Within r²SCAN + Landauer transport, the metal-to-metal interface of bcc W(001) with an interfacial C dose of 8.3 × 10¹⁴ at/cm² (bottom-up layer sequence, 0° between close-packed rows) (remark: this method missed its lab check on sharp joins of pure metals; an idealized interface; it has moments that may be an artifact) is found to have an ASR (area-specific resistance) of 1.41 fΩ m², a R̄ of 55.5 % and a Landauer–Büttiker conductance per unit area of 0.3938 ×10¹⁵ S/m². Within LAK + Landauer transport, the Σ21 (4-21)[11-2] symmetric tilt grain boundary in L12 Al3Sc (remark: the same calculation in r2SCAN missed its lab check on pure metals' clean boundaries) is found to have an ASR (area-specific resistance) of 1.60 fΩ m², a R̄ of 47.6 % and a Landauer–Büttiker conductance per unit area of 0.2982 ×10¹⁵ S/m². the W-terminated WC-type WC(0001) / fcc Ir(111) junction (stacking from bottom to top, 12:13 coincidence cell, strain ≤ 1.5%, close-packed rows rotated by 16° from one crystal to the next) was studied in r²SCAN + Landauer transport (remark: this method missed its lab check on sharp joins of pure metals; an idealized interface), where its ASR (area-specific resistance) equals 5.57 fΩ m², its mean electron reflection coefficient for incidence from the bottom WC layer equals 48.1 %, its average electron reflection coefficient, incident from the top Ir equals 93.1 % and its Landauer–Büttiker conductance per unit area equals 0.1268 ×10¹⁵ S/m². the B1-TaN(111)/fcc-Ir(111) interface with Ta-terminated TaN (stacking from bottom to top, 3:4 coincidence cell, strain ≤ 0.5%, close-packed rows rotated by 30° from one crystal to the next) was studied in r²SCAN + Landauer transport (remark: this method missed its lab check on sharp joins of pure metals; an idealized interface), where its ASR (area-specific resistance) equals 0.990 fΩ m², its mean electron reflection coefficient for incidence from the bottom TaN layer equals 61.6 %, its average electron reflection coefficient, incident from the top Ir equals 65.8 % and its Landauer–Büttiker conductance per unit area equals 0.6440 ×10¹⁵ S/m². Within LAK + Landauer transport, the asymmetric 33.6° grain boundary (-2 -13 5)/(-3 -3 2) (Σ33) in CsCl-type NiAl (remark: the same calculation in r2SCAN missed its lab check on pure metals' clean boundaries) is found to have an ASR (area-specific resistance) of 0.955 fΩ m², a mean electron reflectance with the (2̄ 1̄3 5) grain as the incident side of 48.4 %, a mean electron reflectance with the (3̄ 3̄ 2) grain as the incident side of 51.1 % and a Landauer–Büttiker conductance per unit area of 0.5209 ×10¹⁵ S/m². Within PBEsol + Landauer transport, the asymmetric 21.8° grain boundary (1 -5 3)/(1 -17 5) (Σ21) in bcc Mo (remark: the same calculation in r2SCAN missed its lab check; may not be converged) is found to have an ASR (area-specific resistance) of 0.808 fΩ m², a mean electron reflectance with the (1 5̄ 3) grain as the incident side of 49.8 %, a mean electron reflectance with the (1 1̄7 5) grain as the incident side of 51.0 % and a Landauer–Büttiker conductance per unit area of 0.6233 ×10¹⁵ S/m². Within PBEsol + Landauer transport, the bcc W(110) / C2/m CuAl(010) junction (stacking from bottom to top, 19:2 coincidence cell, strain ≤ 0.4%, close-packed rows rotated by 2° from one crystal to the next) (remark: the same calculation in r2SCAN missed its lab check on sharp joins of pure metals; an idealized interface) is found to have an ASR (area-specific resistance) of 2.65 fΩ m², a mean electron reflectivity seen from the lower W of 72.1 %, an averaged electron reflection probability from the overlying CuAl side of 60.8 % and a Landauer–Büttiker conductance per unit area of 0.2505 ×10¹⁵ S/m². Within PBEsol with spin–orbit coupling + Landauer transport, the asymmetric 48.6° grain boundary (2 -5 0)/(-14 -1 8) (Σ87) in fcc Ir (remark: the same calculation in r2SCAN missed its lab check) is found to have an ASR (area-specific resistance) of 0.648 fΩ m², a R̄ of 55.8 % and a Landauer–Büttiker conductance per unit area of 0.8614 ×10¹⁵ S/m².